{"compound": "tetragonal Ge1 N4 Sc2 Zn1", "space_group": "I4̄2m", "method": "PET-OMat-S (machine-learned potential)", "frequency of the lowest Γ-point optical mode (negative values denote imaginary frequencies) [1/cm]": 154.1}
{"compound": "tetragonal Al1 V5 Zn2", "space_group": "I4/mmm", "method": "HSE", "frequency of the lowest Γ-point optical mode (negative values denote imaginary frequencies) [1/cm]": 134.8}
{"compound": "hexagonal Pd1 S2 V1", "space_group": "P6̄m2", "method": "GGA-PBEsol", "frequency of the lowest Γ-point optical mode (negative values denote imaginary frequencies) [1/cm]": 105.3}
{"compound": "trigonal strontium metaniobate", "space_group": "P3̄1m", "method": "SevenNet-0 (machine-learned potential)", "frequency of the lowest Γ-point optical mode (negative values denote imaginary frequencies) [1/cm]": -71.81}
{"compound": "orthorhombic Hg6 S1 Se2 Te3", "space_group": "Pmm2", "method": "N12", "frequency of the lowest Γ-point optical mode (negative values denote imaginary frequencies) [1/cm]": 17.91}
{"compound": "monoclinic C₁₀H₂Cl₂O₂S₂", "space_group": "P2₁/c", "system": "2 GPa", "method": "r2SCAN+D3(BJ)", "frequency of the lowest Γ-point optical mode (negative values denote imaginary frequencies) [1/cm]": 15.35}
{"compound": "monoclinic S1 Se5 Sn2 Zn4", "space_group": "Cm", "method": "PET-MAD-S 1.6 (machine-learned potential)", "frequency of the lowest Γ-point optical mode (negative values denote imaginary frequencies) [1/cm]": 42.22}
{"compound": "tetragonal Ga1 Ni7", "space_group": "I4/mmm", "method": "r²SCAN", "remark": "doubtful", "frequency of the lowest Γ-point optical mode (negative values denote imaginary frequencies) [1/cm]": 147.9}
{"compound": "monoclinic In3 Ru7", "space_group": "C2/m", "method": "GGA-PBEsol", "frequency of the lowest Γ-point optical mode (negative values denote imaginary frequencies) [1/cm]": -64.04}
{"compound": "CaHfNb2O8", "space_group": "I-4m2", "method": "MACE-MPA-0 (machine-learned potential)", "frequency of the lowest Γ-point optical mode (negative values denote imaginary frequencies) [1/cm]": 44.03}
{"compound": "Hf2RuPdP2", "space_group": "I-42d", "method": "PET-MAD-S 1.6 (machine-learned potential)", "frequency of the lowest Γ-point optical mode (negative values denote imaginary frequencies) [1/cm]": 81.60}
{"compound": "orthorhombic Mo1 Ta4 Zr1", "space_group": "Amm2", "method": "MACE-MPA-0 (machine-learned potential)", "frequency of the lowest Γ-point optical mode (negative values denote imaginary frequencies) [1/cm]": 66.99}
{"compound": "hexagonal Cd3 Cu1 Rh1 Y3 Zn1", "space_group": "P6̄2c", "method": "MACE-MPA-0 (machine-learned potential)", "frequency of the lowest Γ-point optical mode (negative values denote imaginary frequencies) [1/cm]": 52.46}
{"compound": "orthorhombic Al4 Nb1 Pt2 W2", "space_group": "C222", "method": "GGA-PBEsol", "frequency of the lowest Γ-point optical mode (negative values denote imaginary frequencies) [1/cm]": -61.33}
{"compound": "monoclinic Cr1 Fe2 S4", "space_group": "Cm", "method": "MACE-MPA-0 (machine-learned potential)", "frequency of the lowest Γ-point optical mode (negative values denote imaginary frequencies) [1/cm]": 113.3}
{"compound": "tetragonal Ga5 Rh1 U1", "space_group": "P4/mmm", "method": "GGA-PBEsol", "frequency of the lowest Γ-point optical mode (negative values denote imaginary frequencies) [1/cm]": 101.8}